First-principles data

Calculations on COOH coadsorbed with acac on Ru(0001) (acac preadsorbed at 2.5 nm⁻²) (1.59 nm² cell, acac: acetylacetonate) with optB88-vdW//rev-vdW-DF2 (remark: the same calculation in rev-vdW-DF2 missed its lab check on clean surfaces) yield a formation energy relative to H2O(g), CH4(g) and H2(g) of 0.83 eV.
With r2SCAN+rVV10//rev-vdW-DF2, we obtain for the sublimation 1/2 Ga2(C6H15OSi)4H2(s) → GaC12H31O2Si2(g) (C6H15OSi has SMILES CC(C)(C)[Si](C)(C)[O-]) (molecular crystal, space group Pbcn, 4 formula units per primitive cell, hypothetical packing copied from the Al analogue) (remark: the same calculation in rev-vdW-DF2 missed its lab check on differences between like compounds) a static sublimation energy without vibrational contributions of 192.6 kJ/mol and a molar enthalpy of sublimation at T = 298 K, taken as the electronic sublimation energy minus 2RT of 187.7 kJ/mol.
With r2SCAN-D4//ωB97X-D3(BJ), we obtain for the gas-phase oxidative-addition pathway from Mo(CO)5 + HBr to MoHBr(CO)5 (remark: the same calculation in ωB97M-V missed its lab check on activation energies; part of the path wasn't followed, so the barrier may be higher) a ΔHTS (298 K, singlet, step 2 of 2, vs. separated reactants) of -40.7 kJ/mol.
Calculations on the reaction Ge-Se + H2 → Ge-H + H-Se of one molecule with one Ge-Se bond in a-GeSe (at one 2.4 Å bond picked as typical, with the attacked Ge bonded to 2 Se and 2 Ge, and the leaving Se to 2 Ge at an angle of 96° to the bond) with rev-vdW-DF2 on r2SCAN+rVV10 geometries (remark: not checked against measurements; a learned potential made the glass) yield an insertion energy of the intact molecule from the gas phase to a site beside the bond in the empty glass of 0.04 eV.